First-principles data

- InGaZnO4 in the amorphous state, Ga atom (bonded to 4 O; to 5 O without the defect; 2.02 Å from the defect) at an O vacancy holding one H (charge +1; as H on metal; the missing O was bonded to 1 In, 1 Ga and 2 Zn; nearest metals Ga at 2.0 Å, Zn at 2.2 Å, Zn at 2.4 Å, In at 3.0 Å and Ga at 3.1 Å): DFT-r2SCAN (remark: such values missed their lab check; a learned potential made the glass) quadrupole coupling C_Q of ⁷¹Ga 32.3 MHz, field-gradient asymmetry η 0.69